First-principles data

Al2CO (aluminum monoxycarbide) in I-42d, #122 by HSE (remark: doubtful: it includes the strain energy of another functional's geometry) => energy relative to the R-3m structure 22.95 meV/atom
Sr2SeTe in P4/mmm, #123 by RPA@r2SCAN => energy relative to the R-3m structure 16.84 meV/atom
InS in F-43m by RPA@r2SCAN => energy relative to the R-3m structure 417.5 meV/atom
Mg2SSe in P3m1, #156 by PET-OMat-S (machine-learned potential) => energy relative to the R-3m structure -11.22 meV/atom
α-sodium azide by RPA@r2SCAN => energy relative to the R-3m structure 1.73 meV/atom
Sc2C (discandium carbide) in Pnnm, #58 by MACE-MPA-0 (machine-learned potential) (remark: doubtful) => energy relative to the R-3m structure 79.21 meV/atom
SiP (silicon phosphide) in R3m, #160 by PBEsol0 (remark: doubtful: it includes the strain energy of another functional's geometry) => energy relative to the R-3m structure -0.65 meV/atom
Sb2S2Te in C2/m, #12 by HSE06+D3(BJ) (remark: doubtful: it includes the strain energy of another functional's geometry) => energy relative to the R-3m structure 6.00 meV/atom
SrCaO2 in P4/mmm, #123 by r²SCAN => energy relative to the R-3m structure 25.19 meV/atom
ScAuS2 in P3m1, #156 by WC (remark: doubtful: it includes the strain energy of another functional's geometry) => energy relative to the R-3m structure 115.8 meV/atom
Bi2Te3 (bismuth telluride) in R3m, #160 by PET-MAD-S 1.6+D3(BJ) (machine-learned potential) => energy relative to the R-3m structure 2.28 meV/atom
Ba2STe in R3m by GGA-PBEsol => energy relative to the R-3m structure 51.68 meV/atom
Y2C (diyttrium carbide) in Cmcm, #63 by WC (remark: doubtful: it includes the strain energy of another functional's geometry) => energy relative to the R-3m structure 87.33 meV/atom
MgCdO2 in Pmmn, #59 by LDA (remark: doubtful: it includes the strain energy of another functional's geometry) => energy relative to the R-3m structure 10.56 meV/atom
AgRhS2 in R3m, #160 by r²SCAN => energy relative to the R-3m structure 40.33 meV/atom
BSe (boron monoselenide) in P6_3/mmc, #194 by HSE (remark: doubtful: it includes the strain energy of another functional's geometry) => energy relative to the R-3m structure 1357 meV/atom